| Formula | Case | Method | Remark | Mo 3d5/2 XPS peak position on a Fermi-referenced binding-energy scale calibrated with one measured line [eV] | XPS chemical shift of Mo 3d5/2 from the substrate component [eV] |
|---|---|---|---|---|---|
| clean Mo(110) | surface Mo atom (bonded to 10 Mo, and to O and C of the adsorbate; level with the adsorbate-free surface's top heavy atom; one of 2 alike) beside intact adsorbed RuCpEt(CO)2, adsorbed at a surface density of 0.89 × 10¹⁴ per cm² | PBEsol ΔSCF on r²SCAN+rVV10 geometries | its lab check passed, but had no case like this | 227.79 | -0.10 |